crystal, space group, case, method, remark, result
initially clean Ge(100)-p(2×2) with buckled dimers after adsorption of 6.3 HCl molecules per nm², -, "removal of one surface atom as GeHCl2(g), 1.28 nm² cell", RPBE//r2SCAN+rVV10, "not checked against measurements; a rebuilt layer, which a real surface needn't reach; an upper bound", "E_removal (easiest site found, any ligands from the surface) 1.52 eV"
reaction CO* → C* + O* on Si-terminated CoSi2(111) precovered with 16.1 Si per nm², -, 1.12 nm² cell, rev-vdW-DF2, this method missed its lab check on clean surfaces' barriers, "activation barrier relative to the adsorbed reactant 1.59 eV; ETS relative to the gas-phase reactant 1.39 eV; transition-state energy relative to that on the clean surface, both referenced to the gas phase 0.77 eV"
all-amorphous Al2O3-on-InGaZn4O7 stack, -, O atom (bonded to 1 Si at 1.65 Å and 2 Zn at 2.05 to 2.09 Å; bonded to the added Si; 1.5 Å into the amorphous InGaZn4O7 from the interface) at Si on Zn's site with added H (charge +3; 2.3 Å into the amorphous InGaZn4O7 from the interface) in a stack, r2SCAN ΔSCF on HSE06 geometries, atoms' shifts narrowly missed their lab check; one small model of the interface; includes a wider rearrangement of the stack, O 1s binding energy shift with respect to the same atom without the defect 1.99 eV
ruthenium (Ru), #194, "In replacing Ru at the 1/3⟨11-20⟩(0001) edge dislocation, Burgers vector 1/3⟨11-20⟩, line along ⟨1-100⟩, glide plane (0001), one defect per 9.3 Å of line", DFT (PBEsol), the same calculation in r2SCAN missed its lab check in other metals, "segregation energy to the dislocation, sign chosen so that positive means attraction 2.04 eV"
α-quartz SiO2, P3221, "P on Si's site, net spin 1 μB at charge 0 and 0 μB at charge -1, in a metastable form at charge 0", HSE06 hybrid DFT, one charge is never the lowest (negative U); one vibration describes it poorly; such values missed their lab check, "Huang-Rhys parameter for charge state 0, from the relaxed geometry of charge state -1 70; 1D effective phonon energy ħΩ, charge 0, 0/-1 CCD 46 meV; Huang-Rhys parameter for charge state -1, from the relaxed geometry of charge state 0 46; 1D effective phonon energy ħΩ, charge -1, 0/-1 CCD 50 meV; PL FWHM (0 K, hole capture, initial charge -1) 0.54 eV"
4H-silicon carbide, -, "Zr-on-C substitution, 4H polytype, quasi-cubic (k) C site, charge +2, Zr relaxed off the site, no free-carrier scattering, 1e20 defects/cm³, averaged over directions", HSE06 (partly with r2SCAN force constants) + T-matrix and Boltzmann transport, "the same calculation in r2SCAN missed its lab check on dopants that give free carriers; the defect's scattering is probably a little low; from a small supercell, whose images affect the defect strongly", "lattice thermal conductivity (T = 300 K, boundary mean free path Λb = 20 nm) 20.3 W/m·K; lattice thermal conductivity (T = 300 K, boundary mean free path Λb = 100 nm) 36.0 W/m·K; lattice thermal conductivity (T = 300 K, boundary mean free path Λb = 1000 nm) 53.8 W/m·K"
gas-phase fragmentation [RuO2H]⁺ (rearranged structure) → [Ru(O)H]⁺ + O, -, -, ωB97M-V//ωB97X-D3(BJ), "not checked against measurements; unsure, as CCSD(T) disagrees; a ground state's spin is unsure", ΔE of dissociation at 0 K 5.23 eV
C54 TiSi2(001) / 4 atomic planes of bcc Ta(110) / C54 TiSi2(001) junction, -, "listed from the bottom up, matched at 4:10:4 surface cells, strained by up to 1.2%, each crystal's close-packed rows turned from the last one's by 4° then 4°, with a the shortest axis and c the longest", r2SCAN meta-GGA, an idealized interface, interlayer spacing (between the lower TiSi2 and the Ta) 2.23 Å; minimum interatomic distance d_min(Si–Ta) from the lower TiSi2 slab to the Ta layer 2.62 Å; minimum interatomic distance d_min(Ti–Ta) from the lower TiSi2 slab to the Ta layer 2.76 Å
wurtzite GaN with Mg on 12.5% of the cation sites and Ti on 12.5% of the cation sites, -, "stress-free, one quasi-random Ga36Mg6Ti6N48 cell, uniform polarization reversal through the layered hexagonal structure", HSE06 on r2SCAN+rVV10 geometries, -, calculated bandgap (at the transition state) 2.59 eV
a 4-layer stack of WS2 in AbA BaB AbA BaB stacking, -, "sites lettered from the bottom, anions in capitals", optB86b-vdW, not checked against measurements, VBM energy with the top-side vacuum level set to zero -5.366 eV; conduction band minimum relative to the top vacuum level -4.230 eV
CHCHCH* → C2H2* + CH* reaction on silicon-terminated IrSi(011) (axes b < a < c), -, -, r2SCAN+rVV10//rev-vdW-DF2, the same calculation in rev-vdW-DF2 missed its lab check, activation barrier relative to the adsorbed reactant 1.92 eV
gas-phase DEA reaction ZrCl4(PH3) + e⁻ → ZrCl3(PH3) + Cl⁻, -, -, r2SCAN-D4//ωB97X-D3(BJ), not checked against measurements, minimum energy thermochemically required for the reaction at 0 K 1.15 eV
native copper oxide modeled as Cu2O(100) with 5.6 bridging OH nm⁻², -, "reaction O-H* + HfCl4 → O-HfCl3* + HCl at a full inhibitor layer of (dimethylamino)trimethylsilane (bound by SiMe3(NMe2) + H* → SiC3H9* + C2H7N; 2.8 per nm²), 1.43 nm² cell", HSE06-D3(BJ)//r2SCAN+rVV10, not checked against measurements; the separated products may be too high, "ΔE, separated reactants → separated products 1.67 eV"
otherwise H-terminated Si(001)-(2×1), -, "reaction GeCl4(g) → GeCl3* + Cl* (dissociative adsorption) at neighbouring atoms of two dimers in one row (bare Ge and bare Ge), 2.36 nm² cell", r2SCAN+rVV10, -, new Ge-Ge bond length in the product 2.44 Å; Cl-Ge bond length of the newly formed bond in the product 2.18 Å
InGaZnO4, P2/m, "Co on Ga's site, Ga and Zn ordered in rows, charge +1, spin 3/2, about Cs symmetry, nucleus: Co with 5 O at 1.84 to 1.96 Å, part of the defect and with the most spin", DD-PBE0 on HSE06 geometries, the ground state is unsure, spin density integrated over the atom's Voronoi cell 2.522 electrons
Mo(110) (clean surface), -, "MoO2Cl2 adsorbed on a full inhibitor layer of bis(dimethylamino)dimethylsilane (bound by SiMe2(NMe2)2 → SiC6H17N2* + ½ H2; 2.0 per nm²), 1.54 nm² cell", transition-state theory on optB88-vdW//r2SCAN+rVV10, "not checked against measurements; the adsorbed precursor is ionized, so this holds only at about one per cell; with estimated vibrations", Arrhenius Ea for molecular desorption at 400 °C 1.24 eV; log10 of the first-order rate constant for molecular desorption in s⁻¹ at 250 °C 4.4; log10 of the first-order rate constant for molecular desorption in s⁻¹ at 400 °C 7.1; log10 of the first-order rate constant for molecular desorption in s⁻¹ at 550 °C 8.8
"single Ir adatom at an Ag-substituted B-type step of Ir(111), with every second edge atom replaced by Ag", -, -, RPBE, "the same calculation in r2SCAN+rVV10 missed its lab check on metal adatoms; the adatom is metastable, as it's lower once it enters or rearranges the surface; the added element's arrangement is assumed", "E_ads at the step foot (vs. free atom, negative = bound) -5.545 eV"
monoclinic hafnium oxide, #14, "complex of interstitial O and interstitial O, charge -1, spin 1/2, about C1 symmetry, nucleus: O with 3 Hf at 2.04 to 2.11 Å, 2.52 Å from the atom with the most spin", HSE06 hybrid DFT, this charge is never the stable one, site-projected net spin of p character (PAW sphere) 0.024 electrons
ZrO2 with the monoclinic P21/c structure and dual cation substitution by In (3.12%) and Nb (3.12%), -, "stress-free, one quasi-random Zr30InNbO64 cell", HSE06 hybrid DFT, not checked against measurements, calculated bandgap (counting any defect levels) 4.64 eV
the transition state in the aqueous cleavage of the Y-O bond of Y(OH)2(H2O)-OSi(OH)3 (a cluster model of a silicate of Y) by OH⁻, -, "3 further explicit waters, etchant at 1 mol/L, hydrolysis; at this point: Y-O breaks", ωB97M-V/SMD//B3LYP-D4, -, Wiberg bond order between the central Y and the leaving O 0.08; q_IAO(central Y) 1.47 e; IAO-derived partial atomic charge on the O being displaced -1.05 e
V_O–N complex near the a-Al2O3/bixbyite In2O3(001) interface, -, 5.2 Å into the amorphous Al2O3 from interface 1, r2SCAN meta-GGA, one site in one model; not checked against measurements, "Eb(N) at constant q = 0 (vs. free N atom, Eb > 0 means bound) 6.72 eV"
diamond cubic Si, Fd-3m, "Mg on Si's site, net spin 1 μB at charge -1 and 0 μB at charge -2", DD-r2SCAN, -, mass-weighted atomic displacement between the relaxed -1 and -2 charge states 1.29 amu^½ Å; maximum displacement of any atom between the q = -1 and q = -2 geometries 0.13 Å
NO on the Co/Si-terminated CoSi(100) surface at an initial Si adatom coverage of 15.4 nm⁻², -, 1.17 nm² cell, rev-vdW-DF2, this method missed its lab check on clean surfaces; the surface itself rearranges, Ead (negative = bound) -2.78 eV; weakening of adsorption relative to the clean surface (positive if weaker) -0.24 eV
a-In–Ga–Zn–O with cation ratio In:Ga:Zn = 2:1:1, -, "In atom (with a share of the trapped electrons; neighbours O at 2.10, 2.17, 2.24 and 2.35 Å; nearest metal In at 2.91 Å; 3.29 Å from the defect) at interstitial H (charge -1; as a hydroxyl; nearest metals Zn at 2.4 Å, Ga at 2.9 Å, In at 2.9 Å, In at 2.9 Å and In at 3.0 Å)", r2SCAN meta-GGA, "not checked against measurements; a learned potential made the glass; it may ionize in a larger cell; metals trap two of the electrons, and in HSE06 such forms are almost never as stable as charge +1; without the cell's charged background, about 0.2 eV higher per unit of positive charge; with the core hole its sign may differ", "In 1s binding energy shift in the initial-state approximation, relative to the In mean in the pristine film -0.01 eV; initial-state indium 1s core-electron binding energy minus that of the same atom without the defect 0.42 eV"
a free-standing (112) film of 8 cation layers cut from tetragonal (P42/nmc) ZrO2, -, "indexed on a 3.6 × 3.6 × 5.2 Å cell, at +1.5% biaxial strain, bare", r2SCAN+rVV10, not checked against measurements; it may have no barrier to the lower form; only metastable, "vertical distance from cation layer 1 to cation layer 2, counted from the surface and averaged over the upper and lower faces 1.627 Å; vertical distance from cation layer 2 to cation layer 3, counted from the surface and averaged over the upper and lower faces 1.842 Å; vertical distance from cation layer 3 to cation layer 4, counted from the surface and averaged over the upper and lower faces 1.752 Å; vertical distance from cation layer 4 to cation layer 5, counted from the surface and averaged over the upper and lower faces 1.831 Å"
beta-silicon nitride, -, "Gd-on-Si substitution, with the pure elements as reservoirs", HSE06 hybrid DFT, the guest's 4f shell is frozen; not checked against measurements, defect formation energy E^f for a mid-gap Fermi level 2.29 eV; q minimizing the formation energy E_f(q) at EF = Eg/2 above the VBM -1 e; defect formation energy at the valence band maximum (q = 0) 4.05 eV; defect formation energy at the valence band maximum (q = -1) 5.18 eV
gaseous NbOCl, -, name: chlorooxoniobium, r2SCAN-D4//ωB97X-D3(BJ), "the singlet is spin-contaminated, so the true gap is probably about twice this", singlet–triplet electronic energy gap (ES − ET) 0.22 eV
a-In–Ga–Zn–O with cation ratio In:Ga:Zn = 4:1:1, -, "O atom (bonded to 2 In and 2 Ga; 3.27 Å from the defect) at an O vacancy (charge 0; the missing O was bonded to 2 In and 2 Ga; nearest metals Ga at 1.5 Å, Ga at 1.7 Å, In at 2.3 Å, In at 2.4 Å and Ga at 3.4 Å)", HSE06 on r2SCAN geometries, such values missed their lab check; a learned potential made the glass; the structure isn't a minimum in HSE06, C_Q(¹⁷O) 4.50 MHz
the gas-phase oxidative addition RhCl(PF3) + H2O → RhH(OH)Cl(PF3), -, -, ωB97M-V//ωB97X-D3(BJ), "this method missed its lab check on transition metals' reaction enthalpies; a species has a lower, rearranged form", "298 K reaction enthalpy -16.9 kJ mol⁻¹; reaction Gibbs free energy (T = 100 °C, p = 1 bar) 39.8 kJ mol⁻¹; reaction Gibbs free energy (T = 200 °C, p = 1 bar) 54.9 kJ mol⁻¹; reaction Gibbs free energy (T = 300 °C, p = 1 bar) 69.8 kJ mol⁻¹; reaction Gibbs free energy (T = 400 °C, p = 1 bar) 84.4 kJ mol⁻¹"
"dissociative electron ionisation of isolated InCl(NH3) (products: InCl, NH3⁺, 2 e⁻)", -, -, r2SCAN-D4//ωB97X-D3(BJ), not checked against measurements, minimum energy thermochemically required for the reaction at 0 K 10.40 eV
a-In–Ga–Zn–O with cation ratio In:Ga:Zn = 1:3:6, -, "O atom (bonded to 1 Ga and 2 Zn; 3.14 Å from the defect) at an O vacancy (charge 0; the missing O was bonded to 1 In, 2 Ga and 1 Zn; nearest metals Ga at 1.6 Å, Ga at 1.7 Å, Zn at 1.8 Å, In at 2.8 Å and Ga at 3.2 Å)", r2SCAN meta-GGA, such values missed their lab check; a learned potential made the glass, C_Q(¹⁷O) 5.37 MHz; EFG asymmetry parameter η 0.79
solid Co(C12H20P)(acac) (C12H20P has SMILES CC(C)(C)c1ccc(C(C)(C)C)[p-]1), -, "molecular crystal, space group P-1, 2 formula units per primitive cell", rev-vdW-DF2, -, average length of the Co–O bonds 1.861 Å; average length of the Co–P bonds 2.338 Å; average length of the Co–C bonds 2.084 Å; shortest intermolecular oxygen–hydrogen contact distance 2.42 Å; shortest intermolecular carbon–hydrogen contact distance 2.78 Å; intermolecular d_min(H···H) 2.22 Å